Simulation summary

RuAl film grown by thermal ALD from sequential Ru(CO)5 and Al(CH3)3 exposures, in that order, on Al-terminated RuAl(100), doses: 10 Pa for 2 s then 100 Pa for 10 s, with 5 s purges | a mean-field microkinetic model on r2SCAN+rVV10//rev-vdW-DF2 (worse than guessing on published processes) (remark: this model missed its lab check; growth from the precursor alone may be false; the model has no sink for the precursor's carbon, so any that stays limits growth; no growth of RuAl, with solid C favoured; that may be false, as this functional puts deposition too far uphill; the co-reactant alone keeps depositing its own metal; not yet steady) | net per-cycle Al growth at 300 °C: 0.090 atoms/nm² | net per-cycle Ru growth at 300 °C: 0.00 atoms/nm²
thermal TiAl ALD on the Al-terminated (110) face of γ-TiAl with TiF4 as the first reactant, AlI3 as the second and H2 as the third, doses: 10 Pa for 2 s then 100 Pa for 10 s then 100 Pa for 10 s, with 5 s purges | a mean-field microkinetic model on optB88-vdW//rev-vdW-DF2 (worse than guessing on published processes) (remark: this model missed its lab check; saturation is unsure, as dense layers rebuild the surface; no growth of TiAl, with solid AlF3 favoured; that may be false, as this functional puts deposition too far uphill; not yet steady) | net per-cycle Al growth at 100 °C: 0.0098 atoms/nm² | net per-cycle Ti growth at 100 °C: -0.0076 atoms/nm²
thermal ALD of IrAl on Al/Ir-terminated IrAl(110) from IrCp(CO)2, then AlI3, then H2, doses: 10 Pa for 2 s then 100 Pa for 10 s then 100 Pa for 10 s, with 5 s purges | a mean-field microkinetic model on RPBE//rev-vdW-DF2 (worse than guessing on published processes) (remark: this model missed its lab check; the model has no sink for the precursor's carbon, so any that stays limits growth; no growth of IrAl, with solid C favoured; that may be false, as this functional puts deposition too far uphill) | net per-cycle Al growth at 200 °C: 0.15 atoms/nm² | net per-cycle Ir growth at 200 °C: 0.15 atoms/nm²
thermal ALD of CoAl on Al/Co-terminated CoAl(110) from Co(iPr-amd)2, then Al(CH3)2Cl, then H2, doses: 10 Pa for 2 s then 100 Pa for 10 s then 100 Pa for 10 s, with 5 s purges, iPr-amd: N,N'-diisopropylacetamidinate | a mean-field microkinetic model on RPBE//rev-vdW-DF2 (worse than guessing on published processes) (remark: this model missed its lab check; the precursor already loosens a ligand as it lands; the model has no sink for the precursor's carbon, so any that stays limits growth; the precursor may be bound too weakly, as this method favours another spin; no growth of CoAl; that may be false, as this functional puts deposition too far uphill; not yet steady) | net per-cycle Al growth at 400 °C: 0.023 atoms/nm² | net per-cycle Co growth at 400 °C: 0.00 atoms/nm²
thermal ALD of Al3Sc on Al/Sc-terminated Al3Sc(111) from Sc(N(CH3)2)3, then AlI3, then H2, doses: 10 Pa for 2 s then 100 Pa for 10 s then 100 Pa for 10 s, with 5 s purges | a mean-field microkinetic model on r2SCAN+rVV10//rev-vdW-DF2 (worse than guessing on published processes) (remark: this model missed its lab check; growth from the precursor alone may be false; the model has no sink for the precursor's carbon, so any that stays limits growth; saturation is unsure, as dense layers rebuild the surface; no growth of Al3Sc, with solid C favoured; that may be false, as this functional puts deposition too far uphill; not yet steady) | net per-cycle Al growth at 300 °C: -0.0065 atoms/nm² | net per-cycle Sc growth at 300 °C: 0.00 atoms/nm²
thermal ALD of Al3Ta on Al-terminated Al3Ta(110) from TaBr5, then Al(CH3)2Cl, then H2, doses: 10 Pa for 2 s then 100 Pa for 10 s then 100 Pa for 10 s, with 5 s purges | a mean-field microkinetic model on rev-vdW-DF2 (worse than guessing on published processes) (remark: this model missed its lab check; saturation is unsure, as dense layers rebuild the surface; by-products leave only because the model's crowding weakens their binding; self-limited growth, off the film's composition, with solid C favoured; the amount may depend on the film's assumed reach) | net per-cycle Al growth at 300 °C: 0.40 atoms/nm² | net per-cycle Ta growth at 300 °C: 1.1 atoms/nm²
thermal ALD of RhAl on Al/Rh-terminated RhAl(110) from RhCl3, then AlI3, then H2, doses: 10 Pa for 2 s then 100 Pa for 10 s then 100 Pa for 10 s, with 5 s purges | a mean-field microkinetic model on r2SCAN+rVV10//rev-vdW-DF2 (worse than guessing on published processes) (remark: this model missed its lab check; growth from the precursor alone may be false; saturation is unsure, as dense layers rebuild the surface; unlimited, CVD-like growth from an endless supply of gas) | net per-cycle Al growth at 300 °C: 7.2 atoms/nm² | net per-cycle Rh growth at 300 °C: 7.2 atoms/nm² | net per-cycle Al growth at 400 °C: 270 atoms/nm² | net per-cycle Rh growth at 400 °C: 270 atoms/nm²
thermal ALD of CuAl2 on Al-terminated θ-CuAl2(001) from Cu(dmap)2, then Al(CH3CH(CH2)CH3)3, doses: 10 Pa for 2 s then 100 Pa for 10 s, with 5 s purges, dmap: 1-dimethylamino-2-propoxide | a mean-field microkinetic model on rev-vdW-DF2 (worse than guessing on published processes) (remark: this model missed its lab check; the precursor already loosens a ligand as it lands; the model has no sink for the precursor's carbon, so any that stays limits growth; saturation is unsure, as dense layers rebuild the surface; no growth of CuAl2, with solid AlN favoured; that may be false, as this functional puts deposition too far uphill; the co-reactant alone keeps depositing its own metal; not yet steady) | net per-cycle Al growth at 200 °C: 0.014 atoms/nm² | net per-cycle Cu growth at 200 °C: 0.0076 atoms/nm²
Al3Ti film grown by thermal ALD from sequential TiI4 and Al(C2H5)3 exposures, in that order, on Al-terminated Al3Ti(110), doses: 10 Pa for 2 s then 100 Pa for 10 s, with 5 s purges | a mean-field microkinetic model on r2SCAN+rVV10//rev-vdW-DF2 (worse than guessing on published processes) (remark: this model missed its lab check; saturation is unsure, as dense layers rebuild the surface; no growth of Al3Ti, with solid TiC favoured; that may be false, as this functional puts deposition too far uphill; the outcome rests on a by-product's vapour pressure, which is very unsure) | net per-cycle Al growth at 200 °C: 0.0086 atoms/nm² | net per-cycle Ti growth at 200 °C: 0.023 atoms/nm²
thermal ALD of NiAl on Al/Ni-terminated NiAl(110) from Ni(CH2CHCH2)2, then Al(CH3)3, then H2, doses: 10 Pa for 2 s then 100 Pa for 10 s then 100 Pa for 10 s, with 5 s purges | a mean-field microkinetic model on r2SCAN+rVV10//rev-vdW-DF2 (worse than guessing on published processes) (remark: this model missed its lab check; growth from the precursor alone may be false; the model has no sink for the precursor's carbon, so any that stays limits growth; no growth of NiAl, with solid C favoured; that may be false, as this functional puts deposition too far uphill; not yet steady) | net per-cycle Al growth at 100 °C: 0.00 atoms/nm² | net per-cycle Ni growth at 100 °C: 0.019 atoms/nm²